Relaxed structures from a DFT study of randomly placed Mg atoms on Ir sites in Ir (Fm-3m); 5.8 per 100 lattice sites

They can include metastable forms, forms that only their symmetry keeps from distorting, and reference structures, such as a clean host or a free molecule. Many lattices were held, and may come from another functional. Learned potentials proposed many of the starting structures, and made any amorphous part.

A periodic cell (196 Ir and 12 Mg atoms), relaxed in PBEsol with the lattice free:
208
Lattice="3.8403 -9.5984 9.5992 3.8365 -7.682 -11.5205 13.4357 5.7602 0.0033" pbc="T T T"
Ir 5.74 -7.687 -9.617
Ir 7.665 -5.761 -9.607
Ir 11.529 -5.761 -9.594
Ir 9.62 -3.87 -9.634
Ir 13.435 -3.858 -9.583
Ir 17.26 -3.843 -9.597
Ir 15.361 -1.921 -9.587
Ir 5.768 -9.593 -7.663
Ir 9.585 -9.605 -7.708
Ir 3.834 -7.69 -7.659
Ir 7.667 -7.65 -7.68
Ir 11.524 -7.706 -7.699
Ir 5.756 -5.775 -7.696
Ir 13.434 -5.783 -7.666
Ir 17.272 -5.771 -7.683
Ir 9.614 -5.748 -7.692
Mg 7.657 -3.875 -7.658
Ir 11.522 -3.874 -7.684
Ir 15.351 -3.847 -7.703
Ir 13.404 -1.913 -7.687
Ir 15.354 0 -7.661
Ir 5.759 -11.541 -5.777
Ir 7.685 -9.61 -5.771
Ir 11.512 -9.582 -5.756
Ir 5.764 -7.688 -5.784
Mg 9.599 -7.683 -5.765
Ir 13.422 -7.701 -5.769
Ir 17.294 -7.657 -5.771
Ir 3.854 -5.766 -5.767
Ir 11.519 -5.755 -5.752
Ir 13.443 -3.843 -5.765
Ir 17.269 -3.847 -5.776
Ir 15.343 -1.948 -5.768
Ir 13.435 0.003 -5.758
Ir 9.604 -11.507 -5.749
Ir 7.653 -5.78 -5.744
Ir 15.357 -5.752 -5.743
Ir 9.602 -3.871 -5.724
Ir 1.931 -3.836 -5.749
Ir 5.732 -3.835 -5.744
Ir 7.67 -1.909 -5.725
Ir 11.548 -1.935 -5.746
Ir 17.279 -9.577 -3.853
Ir 7.668 -3.854 -3.87
Ir 9.606 -1.924 -3.869
Ir 9.613 -13.454 -3.847
Ir 7.673 -11.515 -3.847
Ir 11.502 -11.518 -3.816
Ir 15.36 -11.525 -3.847
Mg 5.74 -9.592 -3.839
Ir 9.578 -9.607 -3.842
Ir 13.44 -9.576 -3.815
Ir 3.832 -7.674 -3.836
Ir 7.668 -7.677 -3.821
Ir 11.514 -7.669 -3.845
Ir 15.345 -7.693 -3.822
Ir 19.204 -7.669 -3.841
Ir 5.746 -5.776 -3.848
Ir 13.444 -5.767 -3.835
Ir 17.268 -5.772 -3.835
Ir 9.6 -5.745 -3.825
Ir 11.512 -3.851 -3.829
Ir 3.831 -3.839 -3.832
Ir 15.379 -3.831 -3.846
Ir 5.743 -1.911 -3.835
Ir 13.446 -1.926 -3.821
Ir 7.668 0.006 -3.841
Ir 11.518 0 -3.846
Mg 15.361 -0.012 -3.811
Ir 13.433 1.93 -3.83
Ir 11.513 -9.582 -1.953
Ir 9.578 -15.355 -1.914
Ir 11.514 -13.459 -1.921
Ir 15.349 -13.462 -1.926
Ir 7.671 -13.436 -1.929
Ir 5.768 -11.534 -1.916
Ir 9.569 -11.53 -1.924
Ir 13.475 -11.524 -1.945
Mg 17.257 -11.52 -1.916
Ir 21.102 -11.52 -1.92
Ir 7.69 -9.589 -1.915
Ir 15.346 -9.589 -1.929
Ir 19.192 -9.592 -1.918
Ir 5.742 -7.666 -1.898
Ir 9.596 -7.676 -1.936
Ir 13.428 -7.655 -1.915
Ir 17.284 -7.694 -1.926
Ir 3.867 -5.763 -1.912
Ir 11.529 -5.793 -1.922
Ir 7.666 -5.746 -1.918
Ir 15.366 -5.743 -1.931
Ir 1.928 -3.791 -1.92
Ir 5.744 -3.848 -1.916
Ir 9.601 -3.846 -1.915
Ir 13.419 -3.847 -1.914
Ir 17.262 -3.842 -1.898
Ir 15.349 -1.966 -1.916
Ir 3.859 -1.916 -1.916
Mg 7.686 -1.925 -1.919
Ir 11.509 -1.916 -1.926
Ir 5.744 0.02 -1.917
Ir 9.616 0.012 -1.919
Ir 13.393 0.002 -1.916
Ir 11.534 1.938 -1.912
Ir 13.422 3.834 -1.918
Ir 7.66 -15.369 0.003
Ir 9.559 -13.449 -0.01
Ir 7.699 -11.512 -0.008
Mg 11.516 -11.485 -0.05
Ir 15.346 -11.494 -0.009
Ir 5.772 -9.61 -0.01
Ir 9.591 -9.58 0.005
Ir 13.456 -9.562 -0.001
Ir 17.283 -9.597 0.019
Ir 3.851 -7.698 -0.01
Ir 7.662 -7.681 -0.019
Ir 11.535 -7.709 0.006
Mg 15.361 -7.674 0.005
Ir 19.183 -7.687 0.011
Ir 9.605 -5.753 -0.002
Ir 13.43 -5.762 0.006
Ir 5.754 -5.746 0.026
Ir 17.291 -5.748 -0.002
Ir 3.831 -3.836 -0.012
Ir 7.682 -3.848 0.035
Ir 11.51 -3.839 -0.005
Ir 15.338 -3.848 0.028
Ir 1.91 -1.927 0.005
Ir 5.757 -1.919 0.006
Ir 9.622 -1.934 0.009
Ir 13.425 -1.93 -0.007
Ir 3.84 -0.003 -0.005
Ir 7.676 0.005 0
Ir 11.523 0 0.015
Mg 15.351 -0.003 -0.021
Ir 5.745 1.9 0.007
Ir 9.604 1.935 -0.002
Ir 13.441 1.919 0
Ir 11.515 3.849 -0.003
Ir 7.689 -13.443 1.92
Ir 5.767 -11.512 1.916
Ir 9.58 -11.515 1.933
Mg 13.493 -11.501 1.944
Ir 7.677 -9.588 1.921
Ir 11.505 -9.589 1.931
Ir 15.374 -9.586 1.93
Ir 5.762 -7.687 1.926
Ir 9.595 -7.679 1.913
Ir 13.426 -7.695 1.935
Ir 17.296 -7.663 1.946
Ir 3.845 -5.763 1.92
Ir 7.676 -5.785 1.909
Ir 11.511 -5.768 1.936
Ir 15.357 -5.746 1.933
Ir 5.74 -3.853 1.897
Ir 1.925 -3.828 1.93
Ir 9.61 -3.841 1.928
Ir 13.441 -3.846 1.915
Ir 17.278 -3.838 1.916
Ir 3.826 -1.915 1.933
Ir 7.676 -1.906 1.895
Ir 11.523 -1.922 1.941
Ir 15.351 -1.924 1.93
Ir 5.76 0.005 1.926
Ir 9.617 0.009 1.888
Ir 13.429 -0.001 1.926
Ir 11.519 1.931 1.917
Ir 7.676 -11.519 3.835
Ir 5.747 -9.603 3.846
Ir 9.601 -9.6 3.84
Ir 3.83 -7.684 3.826
Ir 7.677 -7.657 3.839
Ir 15.36 -7.678 3.825
Ir 5.746 -5.77 3.847
Ir 9.601 -5.786 3.838
Ir 13.436 -5.756 3.843
Ir 17.274 -5.768 3.835
Ir 3.862 -3.842 3.84
Mg 7.665 -3.841 3.818
Ir 11.515 -3.837 3.83
Ir 9.602 -1.877 3.82
Ir 13.422 -1.918 3.84
Ir 15.361 -0.009 3.809
Ir 13.442 -9.568 3.872
Ir 11.514 -7.674 3.852
Ir 15.36 -3.834 3.862
Ir 11.514 0.016 3.851
Ir 5.771 -11.522 5.745
Ir 7.676 -9.584 5.767
Ir 5.746 -7.688 5.751
Ir 9.6 -7.657 5.76
Ir 13.45 -7.687 5.764
Ir 3.836 -5.763 5.758
Ir 7.663 -5.788 5.764
Ir 11.53 -5.773 5.764
Ir 15.35 -5.737 5.76
Mg 9.613 -3.825 5.788
Ir 13.411 -3.841 5.783
Ir 17.289 -3.836 5.758
Ir 11.533 -1.896 5.763
Ir 15.349 -1.922 5.752
Ir 5.748 -9.61 7.678
Ir 3.836 -7.677 7.679
Ir 7.658 -7.678 7.683
Ir 11.526 -7.703 7.68
Ir 9.6 -5.784 7.699
Ir 13.434 -5.776 7.666
Ir 15.356 -3.829 7.677

A periodic cell (196 Ir and 12 Mg atoms), relaxed in PBEsol with the lattice free:
208
Lattice="3.8372 -7.6778 -11.5196 -11.5189 3.8388 -7.6822 7.6791 11.5183 -3.8395" pbc="T T T"
Ir -0.006 7.662 -23.011
Ir -1.912 3.837 -21.112
Ir -0.013 5.734 -21.099
Ir -5.749 -1.933 -19.159
Ir -3.814 0.01 -19.195
Ir -1.915 1.889 -19.212
Mg -3.873 3.846 -19.222
Ir 0.001 3.848 -19.2
Ir -1.907 5.797 -19.204
Ir 1.912 5.769 -19.214
Ir 0.009 7.682 -19.201
Ir -5.753 -3.848 -17.273
Ir -7.67 -1.914 -17.278
Ir -3.819 -1.906 -17.273
Ir -5.784 0.007 -17.301
Ir -1.901 0.019 -17.267
Ir -3.853 1.888 -17.281
Ir 0.018 1.904 -17.277
Ir 3.825 1.934 -17.294
Mg -1.903 3.838 -17.266
Ir 1.906 3.84 -17.281
Ir 5.745 3.884 -17.291
Ir 3.838 5.749 -17.277
Ir -3.857 5.789 -17.275
Ir 0.006 5.792 -17.281
Ir -1.926 7.657 -17.275
Ir 1.947 7.671 -17.277
Mg -0.002 9.607 -17.267
Ir -3.826 -3.842 -15.361
Mg -0.006 -3.837 -15.357
Ir -5.752 -1.933 -15.368
Ir -1.937 -1.911 -15.36
Ir 1.916 -1.918 -15.358
Ir -7.681 0.009 -15.364
Ir -3.851 0 -15.36
Ir -0.016 -0.009 -15.373
Ir 3.824 -0.007 -15.351
Ir -5.751 1.91 -15.361
Ir 1.922 1.922 -15.354
Mg 5.735 1.928 -15.353
Ir -3.841 3.84 -15.363
Ir 3.82 3.866 -15.362
Ir 7.686 3.862 -15.357
Ir 1.901 5.772 -15.357
Ir 5.768 5.754 -15.356
Ir -3.842 7.679 -15.356
Ir -1.917 1.904 -15.338
Ir 0.017 3.843 -15.343
Ir -1.912 5.774 -15.345
Ir 0.003 7.668 -15.344
Ir 3.828 7.678 -15.347
Ir -1.937 9.603 -15.346
Ir 1.935 9.6 -15.346
Ir 1.903 0 -13.451
Ir 5.742 -0.036 -13.464
Ir 7.681 1.949 -13.463
Ir -1.941 3.842 -13.466
Ir 0.004 9.619 -13.46
Ir 0.019 -5.79 -13.429
Ir -1.937 -3.844 -13.431
Ir 1.925 -3.832 -13.435
Ir -3.871 -1.915 -13.445
Ir -0.006 -1.915 -13.425
Ir 3.819 -1.927 -13.444
Ir -5.742 0.006 -13.436
Ir -1.91 -0.023 -13.428
Ir -7.677 1.889 -13.414
Ir -3.825 1.924 -13.45
Ir 0.012 1.915 -13.441
Ir 3.829 1.929 -13.436
Ir -5.781 3.841 -13.434
Ir 1.929 3.836 -13.43
Ir 5.748 3.842 -13.425
Ir 9.6 3.857 -13.445
Ir -3.833 5.752 -13.439
Ir -0.002 5.755 -13.432
Ir 3.834 5.758 -13.438
Ir 7.652 5.768 -13.435
Ir -5.73 7.685 -13.448
Ir -1.926 7.696 -13.435
Ir 1.92 7.685 -13.445
Ir 5.745 7.685 -13.438
Ir -3.865 9.574 -13.436
Ir 3.854 9.594 -13.42
Ir -1.946 11.501 -13.431
Ir 1.913 -5.743 -11.494
Ir -0.012 -3.843 -11.537
Ir 3.827 -3.823 -11.481
Ir 5.757 -1.955 -11.506
Ir -1.925 -1.917 -11.53
Ir 1.917 -1.931 -11.525
Ir -7.679 0.006 -11.52
Ir -3.834 -0.006 -11.517
Ir 0.003 0.01 -11.505
Mg 3.852 0.001 -11.513
Ir -9.623 1.915 -11.528
Ir -5.745 1.912 -11.53
Ir -1.922 1.925 -11.523
Ir 1.903 1.933 -11.51
Ir 5.752 1.964 -11.543
Ir -3.842 3.839 -11.524
Ir 3.821 3.836 -11.516
Ir 7.688 3.823 -11.525
Ir -7.656 3.855 -11.533
Ir -0.015 3.853 -11.533
Ir 1.925 5.746 -11.512
Ir 9.57 5.749 -11.52
Ir -5.758 5.759 -11.514
Ir -1.908 5.753 -11.521
Ir 5.762 5.761 -11.515
Ir -3.842 7.681 -11.516
Ir -0.001 7.682 -11.529
Ir 3.834 7.677 -11.513
Ir 7.687 7.686 -11.532
Ir -5.733 9.6 -11.513
Ir -1.906 9.599 -11.533
Ir 1.916 9.596 -11.523
Ir -3.832 11.53 -11.513
Ir -0.001 11.508 -11.51
Ir -1.93 13.443 -11.509
Ir 1.91 -3.842 -9.59
Ir 0.005 -1.923 -9.605
Ir 3.841 -1.908 -9.589
Ir -5.75 -0.01 -9.603
Ir -1.929 0.004 -9.609
Ir 1.911 0.004 -9.572
Ir 5.793 0.013 -9.558
Mg -7.693 1.916 -9.613
Ir -3.861 1.925 -9.603
Ir 0.007 1.917 -9.613
Ir 3.848 1.919 -9.597
Ir -9.6 3.847 -9.617
Ir -5.738 3.836 -9.585
Ir -1.927 3.839 -9.596
Ir 5.75 3.842 -9.599
Ir 1.909 3.854 -9.589
Ir -7.679 5.717 -9.601
Ir -3.833 5.764 -9.603
Ir -0.012 5.766 -9.615
Ir 3.85 5.754 -9.586
Ir 7.702 5.763 -9.599
Ir -5.77 7.667 -9.617
Ir -1.93 7.669 -9.607
Ir 1.916 7.675 -9.599
Ir 5.752 7.66 -9.606
Ir -3.83 9.591 -9.576
Ir -0.006 9.583 -9.6
Ir 3.838 9.613 -9.592
Ir -1.908 11.513 -9.617
Ir 1.914 11.518 -9.604
Ir 0.005 13.436 -9.618
Ir -1.922 -1.921 -7.683
Ir 1.91 -1.927 -7.681
Ir -3.841 -0.017 -7.682
Ir -0.022 0.006 -7.689
Ir 3.852 -0.008 -7.714
Ir -5.745 1.91 -7.671
Ir -1.927 1.917 -7.691
Ir 1.917 1.933 -7.69
Ir 5.753 1.918 -7.687
Ir -3.842 3.832 -7.666
Ir 0.005 3.836 -7.696
Ir 3.837 3.839 -7.677
Ir -7.687 3.854 -7.691
Ir -5.772 5.765 -7.668
Ir -1.928 5.765 -7.684
Ir 1.908 5.763 -7.693
Ir 5.763 5.773 -7.683
Ir -3.83 7.682 -7.688
Ir -0.002 7.678 -7.687
Ir 3.839 7.679 -7.724
Ir 7.675 7.688 -7.681
Ir -1.929 9.611 -7.697
Ir 1.909 9.586 -7.665
Ir 5.77 9.588 -7.698
Ir -0.005 11.508 -7.679
Ir 3.842 11.541 -7.702
Ir 1.914 13.429 -7.697
Ir 1.913 -3.814 -5.76
Ir -0.018 -1.933 -5.787
Ir -1.888 0 -5.773
Mg 1.933 0.009 -5.764
Ir -3.842 1.919 -5.78
Ir 3.861 1.964 -5.765
Ir -5.769 3.84 -5.768
Ir -1.922 3.85 -5.784
Ir -3.839 5.762 -5.776
Ir -0.004 5.766 -5.766
Mg 3.844 5.782 -5.763
Ir -1.9 7.67 -5.752
Ir 1.885 7.665 -5.773
Ir 5.808 7.681 -5.751
Mg 3.866 9.582 -5.777
Ir 7.692 9.632 -5.772
Ir 5.755 11.521 -5.757
Ir -0.025 1.924 -5.741
Ir 1.901 3.81 -5.747
Ir -0.007 -0.016 -3.858
Ir -1.939 1.902 -3.867
Ir 1.926 1.92 -3.875
Ir -0.039 3.841 -3.873
Ir 3.864 3.829 -3.849
Ir 1.914 5.793 -3.847
Ir 3.852 7.653 -3.786
Ir 5.763 9.593 -3.816
Mg -0.022 1.881 -1.912
Mg 1.93 3.829 -1.937
Ir 3.839 5.753 -1.942

A periodic cell (196 Ir and 12 Mg atoms), relaxed in PBEsol with the lattice free:
208
Lattice="-0.003 11.5178 -7.6735 -0.0016 -7.6794 -11.5114 -15.3598 0.0018 -0.0033" pbc="T T T"
Ir -15.327 3.835 -19.181
Ir -3.88 3.82 -19.169
Ir -11.511 1.914 -17.293
Ir -7.694 1.924 -17.281
Ir -3.834 1.924 -17.27
Ir -0.009 1.924 -17.279
Ir -9.612 3.823 -17.257
Ir -5.771 3.822 -17.264
Ir -1.923 3.819 -17.253
Ir -13.434 3.855 -17.263
Ir -13.426 -1.904 -15.352
Ir -11.519 0.001 -15.36
Ir -7.69 0.034 -15.366
Mg -13.436 1.913 -15.355
Ir -5.753 1.934 -15.35
Ir -3.828 3.816 -15.351
Ir -9.58 5.772 -15.366
Mg -5.759 5.756 -15.365
Ir -1.947 5.774 -15.366
Ir -15.355 0.004 -15.348
Ir -3.847 -0.014 -15.347
Ir -9.627 1.881 -15.334
Ir -1.892 1.89 -15.343
Ir -11.528 3.841 -15.348
Ir -7.679 3.832 -15.35
Ir -0.032 3.843 -15.347
Ir -13.45 5.748 -15.336
Ir -9.608 3.842 -13.481
Ir -9.609 -3.867 -13.429
Ir -13.435 -3.827 -13.431
Ir -5.76 -3.836 -13.419
Ir -1.912 -3.846 -13.43
Ir -15.36 -1.919 -13.439
Ir -11.535 -1.928 -13.417
Mg -7.675 -1.919 -13.42
Ir -3.856 -1.921 -13.43
Ir -13.442 -0.009 -13.42
Ir -9.614 0.028 -13.421
Ir -5.749 0.004 -13.437
Ir -1.922 -0.005 -13.435
Ir -15.359 1.919 -13.419
Ir -11.522 1.918 -13.424
Ir -7.692 1.898 -13.445
Ir -3.834 1.923 -13.421
Ir -13.441 3.847 -13.421
Ir -5.751 3.822 -13.407
Ir -1.923 3.841 -13.436
Ir -3.838 5.748 -13.423
Ir -15.357 5.761 -13.443
Ir -11.526 5.76 -13.449
Ir -7.698 5.789 -13.445
Ir -13.445 -5.752 -11.522
Mg -9.598 -5.762 -11.507
Ir -5.76 -5.759 -11.494
Mg -1.93 -5.75 -11.479
Ir -15.349 -3.825 -11.507
Ir -11.528 -3.826 -11.515
Ir -7.675 -3.84 -11.497
Ir -3.854 -3.825 -11.527
Ir -13.437 -1.899 -11.483
Ir -9.615 -1.936 -11.519
Ir -5.755 -1.89 -11.512
Ir -1.929 -1.927 -11.513
Ir -11.531 0.002 -11.527
Ir -7.671 0.015 -11.493
Ir -3.833 -0.007 -11.501
Ir -0.009 -0.019 -11.518
Ir -13.45 1.918 -11.527
Ir -9.6 1.888 -11.508
Ir -5.756 1.888 -11.516
Ir -1.926 1.921 -11.501
Ir -15.349 3.841 -11.519
Mg -11.5 3.842 -11.505
Mg -7.724 3.846 -11.535
Ir -3.849 3.843 -11.521
Ir -13.454 5.769 -11.51
Ir -9.615 5.8 -11.513
Ir -5.756 5.792 -11.539
Ir -1.912 5.756 -11.503
Ir -11.534 7.677 -11.517
Ir -7.681 7.654 -11.519
Ir -3.833 7.678 -11.514
Ir -0.012 7.688 -11.514
Ir -15.355 -5.759 -9.583
Ir -11.531 -5.755 -9.581
Ir -7.681 -5.768 -9.596
Ir -3.85 -5.754 -9.591
Ir -13.456 -3.84 -9.609
Ir -9.601 -3.819 -9.602
Ir -5.753 -3.815 -9.6
Ir -1.918 -3.821 -9.579
Ir -11.533 -1.918 -9.592
Ir -7.683 -1.925 -9.585
Ir -3.821 -1.918 -9.584
Ir -0.003 -1.914 -9.59
Ir -13.45 0.017 -9.589
Ir -9.613 -0.001 -9.586
Ir -5.763 0.021 -9.593
Ir -1.901 -0.004 -9.589
Ir -15.36 1.923 -9.598
Ir -11.52 1.909 -9.582
Ir -7.695 1.9 -9.605
Ir -3.82 1.894 -9.597
Ir -13.461 3.839 -9.58
Mg -5.741 3.839 -9.583
Ir -1.939 3.84 -9.59
Ir -11.512 5.774 -9.595
Ir -7.692 5.795 -9.583
Ir -3.834 5.777 -9.582
Ir -0.011 5.762 -9.593
Ir -13.44 7.661 -9.602
Ir -9.617 7.693 -9.595
Ir -5.773 7.66 -9.597
Ir -1.909 7.698 -9.586
Ir -15.359 9.58 -9.598
Ir -11.533 9.598 -9.586
Ir -7.69 9.6 -9.606
Ir -3.833 9.581 -9.583
Ir -9.583 3.837 -9.542
Ir -11.515 -3.838 -7.689
Ir -7.702 -3.831 -7.697
Ir -3.826 -3.831 -7.673
Ir 0 -3.842 -7.674
Ir -13.437 -1.928 -7.688
Ir -9.618 -1.908 -7.677
Ir -5.748 -1.945 -7.688
Ir -1.913 -1.901 -7.664
Ir -11.523 -0.009 -7.661
Ir -7.673 0.015 -7.665
Ir -3.845 -0.002 -7.675
Ir -0.002 -0.002 -7.666
Ir -13.442 1.92 -7.679
Ir -9.602 1.909 -7.685
Ir -5.754 1.907 -7.658
Ir -1.925 1.916 -7.667
Ir -11.524 3.845 -7.685
Ir -7.69 3.836 -7.69
Ir -3.827 3.838 -7.654
Ir -0.007 3.837 -7.677
Ir -13.456 5.75 -7.701
Ir -9.601 5.764 -7.668
Ir -5.755 5.767 -7.66
Ir -1.929 5.757 -7.659
Ir -15.357 7.686 -7.673
Ir -11.528 7.693 -7.668
Ir -7.679 7.688 -7.669
Ir -3.842 7.691 -7.683
Ir -13.444 9.583 -7.67
Ir -9.595 9.635 -7.696
Ir -5.76 9.569 -7.688
Ir -1.928 9.615 -7.675
Ir -7.658 11.511 -7.672
Ir -13.441 -3.835 -5.755
Ir -9.61 -3.839 -5.757
Ir -5.745 -3.837 -5.751
Ir -1.924 -3.848 -5.769
Ir -15.358 -1.917 -5.754
Ir -11.514 -1.917 -5.763
Mg -7.68 -1.921 -5.757
Ir -13.433 -0.007 -5.772
Ir -9.614 0.003 -5.757
Ir -5.759 -0.012 -5.758
Ir -15.358 1.916 -5.752
Ir -7.681 1.896 -5.758
Ir -3.834 1.918 -5.752
Ir -13.432 3.84 -5.773
Ir -9.605 3.827 -5.771
Ir -5.79 3.833 -5.792
Ir -1.903 3.833 -5.766
Ir -15.354 5.762 -5.756
Ir -11.54 5.771 -5.77
Ir -3.843 5.766 -5.768
Ir -13.443 7.666 -5.773
Ir -9.607 7.693 -5.788
Ir -3.85 -1.918 -5.75
Ir -1.921 0.004 -5.737
Ir -11.535 1.932 -5.75
Ir -7.67 5.771 -5.748
Ir -5.763 7.688 -5.747
Ir -1.919 7.665 -5.746
Ir -1.922 -1.944 -3.855
Ir -15.335 -0.006 -3.852
Ir -13.456 1.914 -3.861
Ir -5.753 1.91 -3.853
Ir -11.53 3.833 -3.853
Mg -9.629 5.757 -3.851
Ir -5.783 5.773 -3.851
Ir -13.434 -1.919 -3.837
Ir -9.604 -1.918 -3.842
Ir -5.752 -1.916 -3.821
Ir -11.522 0.006 -3.835
Ir -7.692 0.004 -3.823
Ir -3.848 0.018 -3.841
Ir -9.599 1.94 -3.822
Ir -1.908 1.929 -3.826
Ir -7.656 3.808 -3.849
Mg -3.847 3.847 -3.842
Ir -0.026 3.838 -3.839
Ir -1.92 5.77 -3.847
Ir -13.453 0.005 -1.92
Ir -9.605 -0.005 -1.926
Ir -5.743 -0.006 -1.919
Mg -1.913 -0.014 -1.935
Ir -15.336 1.937 -1.926
Ir -11.544 1.919 -1.937
Ir -7.662 1.945 -1.914
Ir -3.872 1.907 -1.904
Ir -11.539 0 -0.004
